1. Pb2S3Sn [Imm2]: GGA-PBEsol mean atomic volume 25.1 Å^3/atom
2. Cd4SeTe3 [P-43m]: r2SCAN meta-GGA mean atomic volume 33.6 Å^3/atom
3. (110)-oriented AlFe5V4 surface [P4/mmm], 4.0 Å thick film: GGA-PBEsol (remark: doubtful) magnetic moment 0.15 μ_B/atom
4. MnRuNiGa [F-43m], (110) surface, 4.1 Å film: r2SCAN meta-GGA density of electronic states g(E) within roughly 0.2 eV on either side of the Fermi level 0.793 states/eV per atom, largest local magnetic moment (spin contribution) 3.923 Bohr magnetons
5. (100)-oriented Cl4Cs2F2Ge surface [I4/mmm], 14.0 Å thick film: DFT-LDA (remark: doubtful: it includes the strain energy of another functional's geometry) E_surf 0.13 J m-2
6. Ge2SSe7Sn2 [P1], chlorine atom occupying a selenium lattice site (Cl_Se) (site 6 of 7), 1 in every 14 substituted: r2SCAN+D3(BJ) lattice parameter along the a axis 3.685 Å, b-axis lattice constant 6.454 Å, cell length c 12.96 Å, doped-site bond distance d_avg, averaged over the 3 nearest neighbours 2.823 Å, change in cell volume per atom 1.006 %
7. Au4Ag7 [P-6m2]: HSE12s density of electronic states g(E) within roughly 0.4 eV on either side of the Fermi level 0.235 states/eV per atom
8. Ag2NiO2 [R-3m]: GGA-PBEsol density of electronic states g(E) within roughly 0.4 eV on either side of the Fermi level 0.480 states/eV per atom, largest local magnetic moment (spin contribution) 0.427 Bohr magnetons
9. (0001)-oriented Ca3InN3 surface [P6_3/m], 5.0 Å thick film: r2SCAN+SOC E_surf 0.64 J m-2
10. (10-10)-oriented Ni2SiZr surface [P6_3/mmc], 3.4 Å thick film: r2SCAN+rVV10 E_surf 2.95 J m-2
11. Cd4Se7TeZn4 [Pm], neutral tellurium antisite on the cadmium site (Te_Cd) (site 2 of 4), 32-atom cell, chemical potentials of the pure elements: r2SCAN+D3(BJ)-ATM formation energy 3.12 eV
12. Al3CoLa3Sn2 [P31m], neutral lanthanum vacancy (V_La), 27-atom cell, chemical potentials of the pure elements: GGA-PBEsol formation energy 3.36 eV
13. AlMn3Nb2 [P6_3/mmc]: GGA-PBEsol lattice parameter along the a axis 4.817 Å, cell length c 7.967 Å, crystallographic density Dx 7.833 g/cm^3, average nearest-neighbour interatomic distance 2.499 Å, shortest interatomic distance d_min 2.294 Å
14. NbO5Ta [Pmc2_1]: BLYP ΔHf -2.94 eV per atom
15. Al6AsP5 [R3]: r2SCAN meta-GGA harmonic mean of the directional hole effective masses 0.449 m_e, median of the optical transition energies 5.235 eV
16. LaRhGa5 [P4/mmm], neutral B interstitial, 28-atom cell: GGA-PBEsol density of electronic states g(E) within roughly 0.4 eV on either side of the Fermi level 0.371 states/eV per atom